Computed values

HSE06 predicts that InTe4Ti2 (P2/m) has a formation energy of -0.69 eV per atom.

PBEsol predicts that AgCuNa2Te2 (P-6m2) has a volume of 24.7 Å³ per atom.

EAM (force field) predicts that Ni3Co4Pt3 (P3m1) (remark: without LO-TO splitting) has a highest zone-center phonon frequency of 306 cm⁻¹.

HSE06 gives Ga2AlN2P (P63mc) (-3% uniaxial strain along [1-100]) a computed band gap of 0.00 eV.

LDA gives Ca2MnI6 (P-31m) (at 2 GPa) a largest spin moment on one atom of 4.149 μB, a magnetocrystalline anisotropy (positive for an easy axis) of -0.015 meV/atom, a magnetocrystalline anisotropy per volume (positive for an easy axis) of -0.073 MJ/m³ and an orbital moment of the most magnetic element of 0.043 μB.

PBEsol predicts that Al2Cs2SSe3 (Pm) has a formation energy of -1.20 eV per atom.

TASK predicts that beta-GaS (at 2 GPa) has a computed band gap of 2.39 eV. Experiment gives GaS (P63/mmc) at ambient pressure a band gap of 2.5 eV.

PBEsol gives Hf3In2 (R-3m) a volume of 21.1 Å³ per atom.